monoclinic Mo2Sn3Te10 (C2/m, No. 12) | GGA-PBEsol | mean Mo–neighbor distance (6 nearest neighbors): 2.716 angstrom
monoclinic Ti2Sn3S6Se4 (C2/m, No. 12), free-standing 2D crystal, 2-layer slab | HSE06+D3(BJ) | D(E) averaged from about 0.2 eV below to about 0.2 eV above E_F: 0.129 states/eV per atom
rhombohedral Co3PdNi (R3m, No. 160) | PBEsol+DMFT | largest persistent d-electron local moment in the paramagnet: 1.108 μB | largest instantaneous d-shell moment m_inst: 1.730 μB
tetragonal Sr2Zn3Ga5 (P-4m2, No. 115), point defect Va_{Sr}⁰, vs. pure elements, 30 atoms/cell | r²SCAN | ΔE_f: 3.32 eV
orthorhombic TiGeTe4 (Cmc21, No. 36), free-standing 2D crystal, 1-layer | r2SCAN+D3(BJ) | E_vac − E_VBM: 4.78 eV
trigonal Cd2Zn4S5Te (P3, No. 143) | r²SCAN | formation enthalpy: -0.84 eV atom⁻¹
PbCdSn2Se4 (Cccm) | GGA-PBEsol | formation enthalpy: -0.46 eV atom⁻¹
hexagonal Nb3Te4 (P63/m, No. 176), point defect In_{Nb}, 1-in-18 replacement | HSE06 (remark: doubtful) | substitution energy: 2.34 eV
Ag6ZnSn2 (Immm), (110) surface, 5.7 Å film | GGA-PBEsol | WF: 4.47 eV
monoclinic Mo4Pd5Pt3 (C2, No. 5) | rMS-RPBEl | D(E) averaged from about 0.4 eV below to about 0.4 eV above E_F: 0.621 states/eV per atom
tetragonal SnPbTi2O6 (I4mm, No. 107) | GGA-PBEsol (remark: doubtful) | electron effective mass m*: 0.91 m₀
cubic HgTl (Pm-3m, No. 221), (110) facet, 8.0 Å thick | r2SCAN+SOC | D(E) averaged from about 0.2 eV below to about 0.2 eV above E_F: 0.553 states/eV per atom
monoclinic Co3Rh2PtNi2 (Cm, No. 8) | r²SCAN | D(E) averaged from about 0.4 eV below to about 0.4 eV above E_F: 0.938 states/eV per atom | spin polarisation of the electronic states near the Fermi level: -59.01 % | maximum atom-resolved spin moment: 2.133 μB | excess enthalpy over a mechanical mixture of Cm Co5PtNi2 and Cm Rh5PtNi2: -9.523 meV/atom
tetragonal Ti5WMn4 (P4/mmm, No. 123), (110) facet, 6.3 Å thick | MACE-MPA-0 (machine-learned potential) | surface energy σ: 2.27 J m-2
orthorhombic YCo2AlC (Cmcm, No. 63), (100) facet, 7.6 Å thick | r²SCAN | D(E) averaged from about 0.2 eV below to about 0.2 eV above E_F: 0.729 states/eV per atom
CoPt2Ni (I4/mmm), (100) surface, 3.8 Å film | GGA-PBEsol | magnetic moment per atom: 0.95 μ_B/atom